We ran hybrid DFT (HSE06) on a vacant O site in MgCoBO4 in Pnma (multiplicity 4, Wyckoff letter c, fractional position 0.05, 0.25, 0.74) (remark: further charges may be stable) and found that its (+2/+1) charge transition level above the VBM is 1.16 eV and its (+2/+1) charge transition level below the CBM is 3.25 eV.

We ran r²SCAN with HSE06 band edges on Gd replacing Ca in alpha-calcium dihydride (under the most favorable growth conditions for the defect) (remark: further charges may be stable) and found that its ΔHf (EF = E_VBM + Eg/2) is -0.57 eV.

We ran r²SCAN + spin-orbit coupling on electrons in alpha-AgSbS2 in C2/c and found that its thermoelectric power at 300 K and a carrier density of 1e+21 cm⁻³ is -26 μV/K.

We ran DFT (r2SCAN) on Y2ScPd in P4/mmm and found that its stiffness constant D in the magnon dispersion E = Dq² is 576 meV Å² and its A_exch is 4.3 pJ/m.

We ran r²SCAN with HSE06 band edges on Cl replacing O in Ba2BiO4 in P1 (at (0.63, 0.63, 0.18) on Wyckoff site 1a, growth optimized to form this defect) and found that its ΔHf (EF = E_VBM + Eg/2) is 1.52 eV.

When FeCoRhIr in Pmmm is calculated with DFT (r2SCAN), the Vzz(Ir) is 9.91 ×10²¹ V/m², the Ir quadrupolar asymmetry parameter ηQ is 0.28, the magnitude of CQ(Ir) is 196 MHz and the position of the highest-frequency peak in the iridium NQR spectrum is 99.0 MHz.

We ran DFT (r2SCAN) on K3Be2F8 in R-3m and found that its stiffness constant D in the magnon dispersion E = Dq² is 188 meV Å² and its A_exch is 0.42 pJ/m.

When Y2PtSi2 in C2/m is calculated with DFT (r2SCAN), the Curie temperature (Tc) is 130 K.

We ran DFT (r2SCAN) on a LuB2/α-Ga2O3 (0001) stack and found that its interface energy E_int is -2.63 J/m^2.

We ran DFT (r2SCAN) on Mg3Au2Al in Ibam and found that its Vzz(Au) is -16.0 ×10²¹ V/m², its Au quadrupolar asymmetry parameter ηQ is 0.31, its magnitude of CQ(Au) is 212 MHz and its position of the highest-frequency peak in the gold NQR spectrum is 108 MHz.

We ran r²SCAN+rVV10 on Ba2GaTiSe5 in Cmc2_1 and found that its antiferromagnetic ordering temperature is 11 K, its mean-field critical temperature is 71 K, its Curie-Weiss temperature θCW is 65 K and its max. magnon speed is 3.5 km/s.

When Ag2HgHF6 in Pc is calculated with DFT (r2SCAN), the formation energy relative to the convex hull is 65 meV per atom, the cohesive energy is 2.78 eV/atom, the D_calc is 6.06 g/cc and the DFT+SOC formation energy is -1.394 eV/atom.

When Pd5AuP in P4/mmm is calculated with DFT (r2SCAN), the Vzz(Au) is 2.53 ×10²¹ V/m², the Au quadrupolar asymmetry parameter ηQ is 0.00, the magnitude of CQ(Au) is 33.4 MHz and the position of the highest-frequency peak in the gold NQR spectrum is 16.7 MHz.

When valence-band holes in Ag4(SO4)Te in P2_13 is calculated with HSE06 + spin-orbit coupling (remark: The holes are so heavy that they may hop rather than move in bands, which the calculation assumes), the (PF/τ)_max (300 K) is 7.6 ×10¹⁰ W/(m K² s).

We ran DFT (r2SCAN) on Ca2Pt4AuGa3 in P-4m2 and found that its magnitude of CQ(Au) is 40.9 MHz and its position of the highest-frequency peak in the gold NQR spectrum is 20.4 MHz.

When RbMnS2 in C2/c is calculated with r²SCAN+rVV10, the formation energy relative to the convex hull is 59 meV per atom, the cohesive energy is 3.75 eV/atom and the D_calc is 3.21 g/cc.